Computed values

At the RPBE level, DB_Si (Ge2O back-bond configuration) near the Si₀.₇₅Ge₀.₂₅(001)/SiO₂/HfO₂ interface (Si₀.₇₅Ge₀.₂₅ at the in-plane lattice constant of Si) (0.4 Å into the Si0.75Ge0.25 from interface 4, the lower (001) face of Si0.75Ge0.25 against SiO2, total charge 0, reaction: Si-H + H2S → Si-SH + H2) (remark: one path at one site in one model; the products have a lower arrangement; not checked against measurements) shows an energy of the final configuration relative to an isolated uncharged passivated centre and one H₂S molecule in vacuum of 0.77 eV.